Calculations on Rh$_{2}$CuAl [P4/mmm] with DFT (PBEsol) yield a θ$_{D}$ from elastic constants of 433.0 K.

Calculations on PbCdSSe [P6$_{3}$mc] (at 1 GPa) with rVV10 yield a frequency of the lowest Γ-point optical mode (negative values denote imaginary frequencies) of 13.82 cm⁻¹.